First-principles data

| Formula | Space group | System | Method | Remark | Result |
|---|---|---|---|---|---|
| clean (010) surface of the β polymorph of Ga2O3 | - | band of the Si-O stretch of O bonded to two Ga and Si (one mode per cell) at the reacting site after the step SiMe3(NMe2) → SiMe3* + NMe2*, cell covering 1.4 square nanometres | r2SCAN+rVV10 | such values missed their lab check in r2SCAN+rVV10; the product may have lower forms | harmonic wavenumber 783 cm-1 |
| MgO | Fm-3m | N on O's site next to interstitial H, charge +1, spin 1/2, about Cs symmetry, nucleus: O with 6 Mg at 2.07 to 2.16 Å, 2.93 Å from the atom with the most spin, mean of 2 alike | HSE | - | principal ¹⁷O hyperfine value (smallest in size) 2.12 MHz; principal ¹⁷O hyperfine value (middle in size) 2.13 MHz; principal ¹⁷O hyperfine value (largest in size) -30.2 MHz; core-polarization part of the isotropic ¹⁷O hyperfine coupling 8.98 MHz |
| O vacancy near the interface of HfO2/SiO2 on Si(001) (model 2) | - | 4.6 Å into the amorphous HfO2 from interface 3, the second interface of SiO2 with HfO2, at a site bonded to 3 Hf, Fermi level at the VBM of Si, against O2 molecules | r²SCAN | one site in one model; a lower structure may be missing; not checked against measurements | formation energy (charge +2) 4.69 eV |
| HfO2:Gd (Pca2₁, 12.5% cation-site substitution, 3.12% of O sites vacant for charge balance) | - | Hf28Gd4O62 SQS (one configuration), (111) film strained biaxially by 0%, collective polarization reversal with role reversal of polar and spacer layers | r2SCAN+rVV10 | not checked against measurements | switching barrier 51.4 meV per formula unit; energy of the reversed state relative to the start, with the dopants left in place 45.2 meV per formula unit; spontaneous polarization (half the charge switched along c) 43.0 μC/cm²; spontaneous polarization (normal to the film) 25.0 μC/cm² |